First-principles data

crystal & space group & theory & volume [Å³ per atom] \\
\hline
ordered RhSb0.25As0.75 & Pm, no. 6 & r2SCAN+rVV10 & 16.2 \\
WReSi4 & Cmmm, no. 65 & r2SCAN meta-GGA & 13.2 \\